Calculations on the reaction O-SnBr3* + H2O → O-SnBr2(OH)* + HBr (co-reactant's ligand exchange; following O-H* + SnBr4 → O-SnBr3* + HBr; the grafted Sn is bonded to three O of the surface) on amorphous InGaZnO4 with 6.9 OH per nm² (1.16 nm² cell) with HSE06-D3(BJ)//r2SCAN+rVV10 (remark: not checked against measurements; one patch of a glass that a learned potential made; other bonds change too) yield an energy of the separated products relative to the separated reactants of 1.00 eV, an energy change from separated reactants to products still adsorbed on the surface of 0.55 eV and a product desorption energy of 0.45 eV.
With rev-vdW-DF2, we obtain for the reaction NH3* + O* → NH2* + OH* on Ru(10-15) precovered with 8.9 O per nm² (1.35 nm² cell) (remark: not checked against measurements; the layer rearranges into a higher form than its reference, and a lower one may exist; the search may have missed a lower arrangement of the layer) a reaction energy relative to isolated adsorbed species, without coadsorbate interactions of 0.02 eV.